amorphous indium gallium zinc oxide with an atomic ratio of In:Ga:Zn = 1:3:2, O atom (bonded to 2 Ga and 1 Zn; 2.59 Å from the defect) at an O vacancy holding one H (charge +1; as H on metal; the missing O was bonded to 3 Ga; nearest metals Ga at 1.7 Å, Ga at 2.0 Å, Ga at 2.2 Å, Ga at 3.5 Å and Ga at 3.5 Å); r2SCAN (remark: not checked against measurements; a learned potential made the glass; without the cell's charged background, about 0.2 eV higher per unit of positive charge; with the core hole its sign may differ); initial-state O 1s binding-energy shift (relative to its element's mean in the defect-free film) 0.63 eV; initial-state O 1s binding-energy shift (relative to the same atom without the defect) 0.28 eV
gaseous NBr, name: nitrogen monobromide; ωB97M-V without VV10//ωB97X-D3(BJ); dipole moment 1.36 D
Cl/Si(001)-(2×1), reaction GeH4(g) + Cl* → H* + GeH3Cl(g) (exchange with a surface group; the two bonds swap partners) at a surface Ge atom next to Si, 2.36 nm² surface cell; HSE06-D3(BJ)//r2SCAN+rVV10 (remark: not checked against measurements); activation barrier (from the adsorbed state) 1.38 eV; transition-state energy (relative to the separated reactants) 1.19 eV; reverse barrier (from the adsorbed products) 1.21 eV; overall barrier (largest rise from any state to a later one, desorption included) 1.38 eV
bare monoclinic HfO2(001), Cl atom (in ClMoO2; bonded to Mo, and to Hf of the surface) of reacted MoO2Cl2 (split into ClMoO2 (on Hf and O) and Cl (on Hf)), coverage 0.95 per nm²; r2SCAN+rVV10 (remark: the surface is metastable, as it has a lower form; other products may be lower); bond length Cl-Mo 2.64 Å; bond length Cl-Hf (to the surface) 2.55 Å; height above the adsorbate-free surface's top heavy atom 1.1 Å